tetragonal TiZrCl5F in I4mm | DFT-PBEsol (remark: not the ground state; doubtful: the cell and its end members may not have kept one structure) | energy of mixing from ZrTiF6 and ZrTiCl6 in the Fm-3m structure 26.87 meV/atom